Calculated properties

Y2MnPt3Si4 (space group P-4m2), Mg_Mn center, site fraction 1/4 / HSE06 hybrid DFT / N(E) within ~0.4 eV of E_F 0.284 states/eV per atom / spin polarisation in the vicinity of the Fermi level 1.87 % / total spin moment per cell 11.73 Bohr magnetons / maximum atom-resolved spin moment 4.070 Bohr magnetons
CaNbRh2 (110) surface (space group P4/mmm), t_film = 4.4 Å / rVV10 / N(E) within ~0.2 eV of E_F 0.855 states/eV per atom
YSeO3F (space group P2_1/c), P_O center (3-fold site), site fraction 1/12 / r2SCAN meta-GGA / total spin moment per cell 1 Bohr magnetons
Ti2Nb2C3 (001) surface (space group C2/m), t_film = 5.3 Å / DFT (PBEsol) / work function 3.57 eV
Li2CrCl4 (space group C2/c), O_i^{0} center, 28-atom supercell, elemental reference states / r2SCAN meta-GGA (remark: not the ground state) / formation energy -0.52 eV
TaAs (space group Cmcm) / r2SCAN meta-GGA / atomic volume 17.0 A^3/atom
LuScO3 (11-20) surface (space group P6_3/mmc), t_film = 3.5 Å / HSE06 hybrid DFT / surface energy 1.13 J/m²
Ca2Pd3Sb (10-10) surface (space group P6_3/mmc), t_film = 14.5 Å / DFT (PBEsol) / surface energy 1.11 J/m²
In2Ga4Te5Se, I_Te center (site 3 of 5) in a sheet, site fraction 1/15 / HSE06 hybrid DFT (remark: doubtful) / work function 3.72 eV
Y2ScAu (010) surface (space group Imm2), t_film = 10.2 Å / DFT-LDA / N(E) within ~0.2 eV of E_F 1.719 states/eV per atom
BaAu2GeTe4 (space group I222), Sn_Ge center, site fraction 1/4 / r2SCAN meta-GGA / a 7.279 Å / lattice constant b 8.537 Å / unit-cell parameter c 8.898 Å / avg. dopant–NN distance (4 neighbors) 2.778 Å / change in cell volume per atom 1.128 %
ZnReF6 (space group R-3), O substituting for F, 16.7% O / DFT (PBEsol) / calculated largest E_g near the Fermi energy 2.449 eV / calculated highest occupied to lowest unoccupied eigenvalue gap 0.000 eV
CdIn2O4 (space group I4_1/amd), Mg_Cd center, site fraction 1/4 / r2SCAN+rVV10 / ΔE_sub -2.97 eV
Cd2SeTe (space group Pmn21), (010) surface, 8.9 Å film / TPSS / calculated E_gap 1.49 eV
Sc4RhAu2Ag (11-20) surface (space group R-3m), t_film = 11.8 Å / r2SCAN meta-GGA / average distance from each atom to its closest neighbor 2.762 Å / distance between the top and bottom atomic planes of the slab 9.638 Å / minimum distance between any two atoms 2.616 Å
ordered RhGe0.75Si0.25 (space group Pm), Pb_Ge center (site 3 of 3), site fraction 1/12 / HSE06 hybrid DFT / N(E) within ~0.4 eV of E_F 0.302 states/eV per atom